DFT results

## bixbyite Y2O3, v_{O}–v_{Y}, charge-state-specific ground-state geometry
DFT-HSE06 results
remark: the supercell may bias an open shell's anisotropy; not checked against measurements
change in formation energy at a hydrostatic volume change of -1.5% (charge -2, Fermi level at the valence band top): 133 meV
change in formation energy at a hydrostatic volume change of +1.5% (charge -2, Fermi level at the valence band top): -151 meV
change in formation energy at -2% biaxial strain in the (001) plane in the most favourable orientation (charge -2, Fermi level at the valence band top): 21 meV
change in formation energy at +2% biaxial strain in the (001) plane in the most favourable orientation (charge -2, Fermi level at the valence band top): -410 meV
change in formation energy at -1% strain under uniaxial stress along [110] in the most favourable orientation (charge -2, Fermi level at the valence band top): -26 meV
change in formation energy at +1% strain under uniaxial stress along [110] in the most favourable orientation (charge -2, Fermi level at the valence band top): -106 meV

## HfO2 (space group Pca21), v_{O}–H_{i}, charge-state-specific ground-state geometry
DFT-HSE06 results
remark: not checked against measurements
change in formation energy at a hydrostatic volume change of -1.5% (charge -1, Fermi level at the valence band top): 20 meV
change in formation energy at a hydrostatic volume change of +1.5% (charge -1, Fermi level at the valence band top): -20 meV
change in formation energy at -2% biaxial strain in the (001) plane (charge -1, Fermi level at the valence band top): -37 meV
change in formation energy at +2% biaxial strain in the (001) plane (charge -1, Fermi level at the valence band top): -30 meV
change in formation energy at -1% strain under uniaxial stress along [100] (charge -1, Fermi level at the valence band top): -24 meV
change in formation energy at +1% strain under uniaxial stress along [100] (charge -1, Fermi level at the valence band top): 16 meV

## hcp Co (space group P63/mmc), S_{Co}
RPBE results
remark: this method missed its lab check
change in formation energy at a hydrostatic volume change of -1.5%: 22 meV
change in formation energy at a hydrostatic volume change of +1.5%: -27 meV
change in formation energy at -2% biaxial strain in the (001) plane: 39 meV
change in formation energy at +2% biaxial strain in the (001) plane: -110 meV
change in formation energy at -1% strain under uniaxial stress along [100]: 6 meV
change in formation energy at +1% strain under uniaxial stress along [100]: -14 meV

## InGaZnO4 (space group P2/m), F_{O}–F_{i}, chemically ordered cations, lowest-energy relaxed structure in each charge state
DFT-HSE06 results
remark: the supercell may bias an open shell's anisotropy; not checked against measurements
change in formation energy at a hydrostatic volume change of -1.5% (charge +1, Fermi level at the valence band top): 209 meV
change in formation energy at a hydrostatic volume change of +1.5% (charge +1, Fermi level at the valence band top): -211 meV
change in formation energy at -2% biaxial strain in the (001) plane (charge +1, Fermi level at the valence band top): 332 meV
change in formation energy at +2% biaxial strain in the (001) plane (charge +1, Fermi level at the valence band top): -290 meV
change in formation energy at -1% strain under uniaxial stress along [100] (charge +1, Fermi level at the valence band top): 42 meV
change in formation energy at +1% strain under uniaxial stress along [100] (charge +1, Fermi level at the valence band top): -39 meV

## zinc-blende AlAs, v_{As}–H_{i}, charge-state-specific ground-state geometry
DFT-HSE06 results
remark: not checked against measurements
change in formation energy at a hydrostatic volume change of -1.5% (charge -1, Fermi level at the valence band top): -136 meV
change in formation energy at a hydrostatic volume change of +1.5% (charge -1, Fermi level at the valence band top): 122 meV
change in formation energy at -1% strain under uniaxial stress along [110] in the most favourable orientation (charge -1, Fermi level at the valence band top): -186 meV
change in formation energy at +1% strain under uniaxial stress along [110] in the most favourable orientation (charge -1, Fermi level at the valence band top): -63 meV

## zinc-blende SiGe, P_{Ge}–H_{i}, atomically ordered alloy, global-minimum geometry for each charge state q
DFT-HSE06 results
remark: not checked against measurements
change in formation energy at a hydrostatic volume change of -1.5% (charge 0): -6 meV
change in formation energy at a hydrostatic volume change of +1.5% (charge 0): 2 meV
change in formation energy at -2% biaxial strain in the (001) plane in the most favourable orientation (charge 0): -20 meV
change in formation energy at +2% biaxial strain in the (001) plane in the most favourable orientation (charge 0): -5 meV
change in formation energy at -1% strain under uniaxial stress along [110] in the most favourable orientation (charge 0): -19 meV
change in formation energy at +1% strain under uniaxial stress along [110] in the most favourable orientation (charge 0): -18 meV

## B2 NiAl, Re_{Ni}
DFT-PBEsol results
remark: not checked against measurements
change in formation energy at a hydrostatic volume change of -1.5%: 101 meV
change in formation energy at a hydrostatic volume change of +1.5%: -95 meV
change in formation energy at -2% biaxial strain in the (001) plane: 72 meV
change in formation energy at +2% biaxial strain in the (001) plane: -119 meV
change in formation energy at -1% strain under uniaxial stress along [100]: 11 meV
change in formation energy at +1% strain under uniaxial stress along [100]: -16 meV

## cassiterite (SnO2), v_{O}, charge-state-specific ground-state geometry
DFT-HSE06 results
remark: not checked against measurements
change in formation energy at a hydrostatic volume change of -1.5% (charge +2, Fermi level at the valence band top): 22 meV
change in formation energy at a hydrostatic volume change of +1.5% (charge +2, Fermi level at the valence band top): -35 meV
change in formation energy at -2% biaxial strain in the (001) plane (charge +2, Fermi level at the valence band top): -101 meV
change in formation energy at +2% biaxial strain in the (001) plane (charge +2, Fermi level at the valence band top): -4 meV
change in formation energy at -1% strain under uniaxial stress along [100] (charge +2, Fermi level at the valence band top): -14 meV
change in formation energy at +1% strain under uniaxial stress along [100] (charge +2, Fermi level at the valence band top): -1 meV

## c-Si, Ag_{Si}, charge-state-specific ground-state geometry
DFT-HSE06 results
remark: the spin is unsure
change in formation energy at a hydrostatic volume change of -1.5% (charge 0): 51 meV
change in formation energy at a hydrostatic volume change of +1.5% (charge 0): -52 meV
change in formation energy at -2% biaxial strain in the (001) plane in the most favourable orientation (charge 0): -206 meV
change in formation energy at +2% biaxial strain in the (001) plane in the most favourable orientation (charge 0): -269 meV
change in formation energy at -1% strain under uniaxial stress along [110] in the most favourable orientation (charge 0): 16 meV

## NiSi2 (space group Fm-3m), Zn_{Ni}
DFT-PBEsol results
remark: not checked against measurements
change in formation energy at a hydrostatic volume change of -1.5%: 162 meV
change in formation energy at a hydrostatic volume change of +1.5%: -160 meV
change in formation energy at -2% biaxial strain in the (001) plane: 58 meV
change in formation energy at +2% biaxial strain in the (001) plane: -124 meV
change in formation energy at -1% strain under uniaxial stress along [100]: 15 meV
change in formation energy at +1% strain under uniaxial stress along [100]: -25 meV

## cubic In2O3, Bi_{In}, charge-state-specific ground-state geometry
DFT-HSE06 results
remark: the supercell may bias an open shell's anisotropy; not checked against measurements
change in formation energy at a hydrostatic volume change of -1.5% (charge +1, Fermi level at the valence band top): 102 meV
change in formation energy at a hydrostatic volume change of +1.5% (charge +1, Fermi level at the valence band top): -98 meV
change in formation energy at -2% biaxial strain in the (001) plane in the most favourable orientation (charge +1, Fermi level at the valence band top): 167 meV
change in formation energy at +2% biaxial strain in the (001) plane in the most favourable orientation (charge +1, Fermi level at the valence band top): -111 meV
change in formation energy at -1% strain under uniaxial stress along [110] in the most favourable orientation (charge +1, Fermi level at the valence band top): 23 meV
change in formation energy at +1% strain under uniaxial stress along [110] in the most favourable orientation (charge +1, Fermi level at the valence band top): -23 meV

## θ-CuAl2 (space group I4/mcm), Sc_{Cu}
DFT-PBEsol results
remark: not checked against measurements
change in formation energy at a hydrostatic volume change of -1.5%: 177 meV
change in formation energy at a hydrostatic volume change of +1.5%: -172 meV
change in formation energy at -2% biaxial strain in the (001) plane: 86 meV
change in formation energy at +2% biaxial strain in the (001) plane: -87 meV
change in formation energy at -1% strain under uniaxial stress along [100]: 9 meV
change in formation energy at +1% strain under uniaxial stress along [100]: -11 meV

## wurtzite AlN (space group P63mc), Ir_{Al}, charge-state-specific ground-state geometry
DFT-HSE06 results
remark: not checked against measurements
change in formation energy at a hydrostatic volume change of -1.5% (charge +1, Fermi level at the valence band top): 83 meV
change in formation energy at a hydrostatic volume change of +1.5% (charge +1, Fermi level at the valence band top): -80 meV
change in formation energy at -2% biaxial strain in the (001) plane (charge +1, Fermi level at the valence band top): 182 meV
change in formation energy at +2% biaxial strain in the (001) plane (charge +1, Fermi level at the valence band top): -170 meV
change in formation energy at -1% strain under uniaxial stress along [100] in the most favourable orientation (charge +1, Fermi level at the valence band top): -16 meV
change in formation energy at +1% strain under uniaxial stress along [100] in the most favourable orientation (charge +1, Fermi level at the valence band top): -66 meV

## alpha-GaN, K_{Ga}, charge-state-specific ground-state geometry
DFT-HSE06 results
remark: not checked against measurements
change in formation energy at a hydrostatic volume change of -1.5% (charge -1, Fermi level at the valence band top): 285 meV
change in formation energy at a hydrostatic volume change of +1.5% (charge -1, Fermi level at the valence band top): -283 meV
change in formation energy at -2% biaxial strain in the (001) plane (charge -1, Fermi level at the valence band top): 535 meV
change in formation energy at +2% biaxial strain in the (001) plane (charge -1, Fermi level at the valence band top): -732 meV
change in formation energy at -1% strain under uniaxial stress along [100] in the most favourable orientation (charge -1, Fermi level at the valence band top): 45 meV
change in formation energy at +1% strain under uniaxial stress along [100] in the most favourable orientation (charge -1, Fermi level at the valence band top): -142 meV

## c-BN, C_{N}–H_{i}, charge-state-specific ground-state geometry
DFT-HSE06 results
remark: the pair may not be bound; not checked against measurements
change in formation energy at a hydrostatic volume change of -1.5% (charge -2, Fermi level at the valence band top): 274 meV
change in formation energy at a hydrostatic volume change of +1.5% (charge -2, Fermi level at the valence band top): -274 meV
change in formation energy at -2% biaxial strain in the (001) plane in the most favourable orientation (charge -2, Fermi level at the valence band top): 324 meV
change in formation energy at +2% biaxial strain in the (001) plane in the most favourable orientation (charge -2, Fermi level at the valence band top): -947 meV
change in formation energy at -1% strain under uniaxial stress along [110] in the most favourable orientation (charge -2, Fermi level at the valence band top): 18 meV
change in formation energy at +1% strain under uniaxial stress along [110] in the most favourable orientation (charge -2, Fermi level at the valence band top): -267 meV

## 4H-SiC, Fe_{Si}, charge-state-specific ground-state geometry
DFT-HSE06 results
remark: the spin is unsure; not checked against measurements
change in formation energy at a hydrostatic volume change of -1.5% (charge +1, Fermi level at the valence band top): 46 meV
change in formation energy at a hydrostatic volume change of +1.5% (charge +1, Fermi level at the valence band top): -48 meV
change in formation energy at -2% biaxial strain in the (001) plane (charge +1, Fermi level at the valence band top): 20 meV
change in formation energy at +2% biaxial strain in the (001) plane (charge +1, Fermi level at the valence band top): 76 meV
change in formation energy at -1% strain under uniaxial stress along [100] in the most favourable orientation (charge +1, Fermi level at the valence band top): 57 meV
change in formation energy at +1% strain under uniaxial stress along [100] in the most favourable orientation (charge +1, Fermi level at the valence band top): 34 meV

## rock-salt TiN (space group Fm-3m), Zr_{Ti}
DFT-PBEsol results
remark: not checked against measurements
change in formation energy at a hydrostatic volume change of -1.5%: 162 meV
change in formation energy at a hydrostatic volume change of +1.5%: -155 meV
change in formation energy at -2% biaxial strain in the (001) plane: 372 meV
change in formation energy at +2% biaxial strain in the (001) plane: -307 meV
change in formation energy at -1% strain under uniaxial stress along [100]: 74 meV
change in formation energy at +1% strain under uniaxial stress along [100]: -67 meV

## alpha-quartz SiO2, C_{Si}–Cu_{i}, charge-state-specific ground-state geometry
DFT-HSE06 results
remark: the supercell may bias an open shell's anisotropy; not checked against measurements
change in formation energy at a hydrostatic volume change of -1.5% (charge +2, Fermi level at the valence band top): -39 meV
change in formation energy at a hydrostatic volume change of +1.5% (charge +2, Fermi level at the valence band top): 49 meV
change in formation energy at -2% biaxial strain in the (001) plane (charge +2, Fermi level at the valence band top): -59 meV
change in formation energy at +2% biaxial strain in the (001) plane (charge +2, Fermi level at the valence band top): 104 meV
change in formation energy at -1% strain under uniaxial stress along [100] in the most favourable orientation (charge +2, Fermi level at the valence band top): -41 meV
change in formation energy at +1% strain under uniaxial stress along [100] in the most favourable orientation (charge +2, Fermi level at the valence band top): 21 meV

## zincite (ZnO), Cu_{Zn}–Li_{i}, charge-state-specific ground-state geometry
DFT-HSE06 results
remark: not checked against measurements
change in formation energy at a hydrostatic volume change of -1.5% (charge +1, Fermi level at the valence band top): 75 meV
change in formation energy at a hydrostatic volume change of +1.5% (charge +1, Fermi level at the valence band top): -77 meV
change in formation energy at -2% biaxial strain in the (001) plane (charge +1, Fermi level at the valence band top): 115 meV
change in formation energy at +2% biaxial strain in the (001) plane (charge +1, Fermi level at the valence band top): -118 meV
change in formation energy at -1% strain under uniaxial stress along [100] in the most favourable orientation (charge +1, Fermi level at the valence band top): 19 meV
change in formation energy at +1% strain under uniaxial stress along [100] in the most favourable orientation (charge +1, Fermi level at the valence band top): -21 meV

## baddeleyite (ZrO2), Os_{Zr}, charge-state-specific ground-state geometry
DFT-HSE06 results
remark: the supercell may bias an open shell's anisotropy; not checked against measurements
change in formation energy at a hydrostatic volume change of -1.5% (charge +1, Fermi level at the valence band top): -34 meV
change in formation energy at a hydrostatic volume change of +1.5% (charge +1, Fermi level at the valence band top): 19 meV
change in formation energy at -2% biaxial strain in the (001) plane (charge +1, Fermi level at the valence band top): -372 meV
change in formation energy at +2% biaxial strain in the (001) plane (charge +1, Fermi level at the valence band top): 244 meV
change in formation energy at -1% strain under uniaxial stress along [100] (charge +1, Fermi level at the valence band top): -41 meV
change in formation energy at +1% strain under uniaxial stress along [100] (charge +1, Fermi level at the valence band top): 40 meV

## Al (space group Fm-3m), Ta on Al's site
DFT-PBEsol results
remark: this method missed its lab check
change in formation energy at a hydrostatic volume change of -1.5%: 0 meV
change in formation energy at a hydrostatic volume change of +1.5%: 4 meV
change in formation energy at -2% biaxial strain in the (111) plane: 4 meV
change in formation energy at +2% biaxial strain in the (111) plane: 23 meV
change in formation energy at -1% strain under uniaxial stress along [100]: -2 meV
change in formation energy at +1% strain under uniaxial stress along [100]: -2 meV

## L12 Al3Sc (space group Pm-3m), Ta_{Sc}
DFT-PBEsol results
remark: not checked against measurements
change in formation energy at a hydrostatic volume change of -1.5%: -58 meV
change in formation energy at a hydrostatic volume change of +1.5%: 58 meV
change in formation energy at -2% biaxial strain in the (001) plane: -134 meV
change in formation energy at +2% biaxial strain in the (001) plane: 108 meV
change in formation energy at -1% strain under uniaxial stress along [100]: -27 meV
change in formation energy at +1% strain under uniaxial stress along [100]: 22 meV

## alpha-MoSi2 (space group I4/mmm), Mg_{Mo}
DFT-PBEsol results
remark: not checked against measurements
change in formation energy at a hydrostatic volume change of -1.5%: 115 meV
change in formation energy at a hydrostatic volume change of +1.5%: -120 meV
change in formation energy at -2% biaxial strain in the (001) plane: 219 meV
change in formation energy at +2% biaxial strain in the (001) plane: -335 meV
change in formation energy at -1% strain under uniaxial stress along [100]: 38 meV
change in formation energy at +1% strain under uniaxial stress along [100]: -63 meV

## diamond-cubic Ge, N_{Ge}–O_{i}, charge-state-specific ground-state geometry
DFT-HSE06 results
change in formation energy at a hydrostatic volume change of -1.5% (charge 0): -43 meV
change in formation energy at a hydrostatic volume change of +1.5% (charge 0): 36 meV
change in formation energy at -2% biaxial strain in the (001) plane in the most favourable orientation (charge 0): -139 meV
change in formation energy at +2% biaxial strain in the (001) plane in the most favourable orientation (charge 0): 23 meV
change in formation energy at -1% strain under uniaxial stress along [110] in the most favourable orientation (charge 0): -109 meV
change in formation energy at +1% strain under uniaxial stress along [110] in the most favourable orientation (charge 0): -85 meV

## β-Si3N4, Al_{Si}–O_{i}, charge-state-specific ground-state geometry
DFT-HSE06 results
remark: the supercell may bias an open shell's anisotropy; not checked against measurements
change in formation energy at a hydrostatic volume change of -1.5% (charge +1, Fermi level at the valence band top): 179 meV
change in formation energy at a hydrostatic volume change of +1.5% (charge +1, Fermi level at the valence band top): -180 meV
change in formation energy at +2% biaxial strain in the (001) plane (charge +1, Fermi level at the valence band top): -483 meV
change in formation energy at -1% strain under uniaxial stress along [100] in the most favourable orientation (charge +1, Fermi level at the valence band top): 64 meV
change in formation energy at +1% strain under uniaxial stress along [100] in the most favourable orientation (charge +1, Fermi level at the valence band top): -69 meV

## C (space group Fd-3m), interstitial B, in its lowest form at each charge
DFT-HSE06 results
change in formation energy at a hydrostatic volume change of -1.5% (charge +1, Fermi level at the valence band top): 482 meV
change in formation energy at a hydrostatic volume change of +1.5% (charge +1, Fermi level at the valence band top): -471 meV
change in formation energy at -2% biaxial strain in the (001) plane in the most favourable orientation (charge +1, Fermi level at the valence band top): 810 meV
change in formation energy at +2% biaxial strain in the (001) plane in the most favourable orientation (charge +1, Fermi level at the valence band top): -1086 meV
change in formation energy at -1% strain under uniaxial stress along [110] in the most favourable orientation (charge +1, Fermi level at the valence band top): 162 meV
change in formation energy at +1% strain under uniaxial stress along [110] in the most favourable orientation (charge +1, Fermi level at the valence band top): -292 meV

## fluorite-type CoSi2 (space group Fm-3m), P on Co's site
DFT-PBEsol results
remark: not checked against measurements
change in formation energy at a hydrostatic volume change of -1.5%: 122 meV
change in formation energy at a hydrostatic volume change of +1.5%: -122 meV
change in formation energy at -2% biaxial strain in the (001) plane: 156 meV
change in formation energy at +2% biaxial strain in the (001) plane: -117 meV
change in formation energy at -1% strain under uniaxial stress along [100]: 21 meV
change in formation energy at +1% strain under uniaxial stress along [100]: -17 meV

## hexagonal La2O3 (space group P-3m1), Cr_{La}, charge-state-specific ground-state geometry
DFT-HSE06 results
remark: the supercell may bias an open shell's anisotropy; not checked against measurements
change in formation energy at a hydrostatic volume change of -1.5% (charge 0): -44 meV
change in formation energy at a hydrostatic volume change of +1.5% (charge 0): 24 meV
change in formation energy at -2% biaxial strain in the (001) plane (charge 0): -362 meV
change in formation energy at -1% strain under uniaxial stress along [100] in the most favourable orientation (charge 0): -62 meV
change in formation energy at +1% strain under uniaxial stress along [100] in the most favourable orientation (charge 0): -7 meV

## α-Al2O3 (space group R-3c), C on Al's site next to interstitial O, in its lowest form at each charge
DFT-HSE06 results
remark: not checked against measurements
change in formation energy at a hydrostatic volume change of -1.5% (charge +1, Fermi level at the valence band top): 230 meV
change in formation energy at a hydrostatic volume change of +1.5% (charge +1, Fermi level at the valence band top): -236 meV
change in formation energy at -2% biaxial strain in the (001) plane (charge +1, Fermi level at the valence band top): 721 meV
change in formation energy at +2% biaxial strain in the (001) plane (charge +1, Fermi level at the valence band top): -551 meV
change in formation energy at -1% strain under uniaxial stress along [100] in the most favourable orientation (charge +1, Fermi level at the valence band top): 108 meV
change in formation energy at +1% strain under uniaxial stress along [100] in the most favourable orientation (charge +1, Fermi level at the valence band top): -138 meV

## MgO (space group Fm-3m), Hf on Mg's site, in its lowest form at each charge
DFT-HSE06 results
remark: the supercell may bias an open shell's anisotropy; not checked against measurements
change in formation energy at a hydrostatic volume change of -1.5% (charge 0): 153 meV
change in formation energy at a hydrostatic volume change of +1.5% (charge 0): -149 meV
change in formation energy at -2% biaxial strain in the (001) plane in the most favourable orientation (charge 0): 244 meV
change in formation energy at -1% strain under uniaxial stress along [110] in the most favourable orientation (charge 0): 36 meV
change in formation energy at +1% strain under uniaxial stress along [110] in the most favourable orientation (charge 0): -109 meV

## zinc-blende InP (space group F-43m), interstitial O, in its lowest form at each charge
DFT-HSE06 results
change in formation energy at a hydrostatic volume change of -1.5% (charge 0): 93 meV
change in formation energy at a hydrostatic volume change of +1.5% (charge 0): -92 meV
change in formation energy at -2% biaxial strain in the (001) plane in the most favourable orientation (charge 0): 95 meV
change in formation energy at +2% biaxial strain in the (001) plane in the most favourable orientation (charge 0): -146 meV
change in formation energy at -1% strain under uniaxial stress along [110] in the most favourable orientation (charge 0): -3 meV
change in formation energy at +1% strain under uniaxial stress along [110] in the most favourable orientation (charge 0): -72 meV

## rutile GeO2, Ag_{Ge}, charge-state-specific ground-state geometry
DFT-HSE06 results
remark: the supercell may bias an open shell's anisotropy; not checked against measurements
change in formation energy at a hydrostatic volume change of -1.5% (charge 0): 187 meV
change in formation energy at a hydrostatic volume change of +1.5% (charge 0): -180 meV
change in formation energy at -2% biaxial strain in the (001) plane (charge 0): 359 meV
change in formation energy at +2% biaxial strain in the (001) plane (charge 0): -295 meV
change in formation energy at -1% strain under uniaxial stress along [100] (charge 0): 42 meV
change in formation energy at +1% strain under uniaxial stress along [100] (charge 0): -48 meV